Calculated properties

In3GaPSb3 [R3m], (11-20) surface, 6.6 Å film
functional: r²SCAN
mean NN distance: 2.657 Å
extent of the slab's atomic coordinates along the surface normal: 5.237 Å
minimum interatomic distance: 2.520 Å